the transition state of the gas-phase protolysis TaBr5 + (CH3)2NNH2 → Ta(CH3N(CH3)NH)Br4 + HBr, singlet path by ωB97X-D3(BJ) → d(Ta–Br) of the breaking bond 2.89 Å, Ta-Br Mayer bond order (breaking bond) 0.48, d(H–N) of the breaking bond 1.45 Å, H-N Mayer bond order (breaking bond) 0.21, bond-forming Ta···N distance 2.10 Å, forming-bond Ta-N Mayer BO 1.27
wurtzite GaN in P63mc, Mn on Ga's site next to interstitial F, charge +1, spin 1, about Cs symmetry, nucleus: N with 1 Mn at 1.91 Å and 3 Ga at 1.94 to 2.06 Å, 1.91 Å from the atom with the most spin by HSE06 hybrid DFT (remark: may be spin-contaminated) → p-orbital spin population in the atom's PAW sphere -0.166 electrons